Calculated properties

A nearest-neighbor Si_Zr–O_i pair in baddeleyite (ZrO2) (charge -2, at a 3-fold site of O, C1 symmetry, local vibrational mode: the highest of 3, mainly a stretch of O-Si) was studied in HSE06 at r²SCAN's lattice (remark: its lab check passed, but had no case like this), where its harmonic mode frequency ω (72-site supercell, Brillouin zone sampled at one point) equals 992 1/cm.
The reaction O-H* + Sn(OMe)4 → O-Sn(OMe)3* + MeOH (first ligand exchange) on hydroxylated β-Ga2O3(010), with 5.8 terminal OH and 5.8 bridging OH per nm² (1.37 nm² cell) was studied in r²SCAN+rVV10 (remark: other bonds change too), where its ΔE_ZPE of the intrinsic activation barrier (adsorbed state → TS) equals -0.14 eV and its zero-point correction to E_ads before reaction equals 0.06 eV.